Calculated properties

Within r2SCAN-L, K2CdSiSe4 (I-4) (remark: doubtful) is found to have a hole effective mass m_h* harmonically averaged over directions of 1.770 mₑ.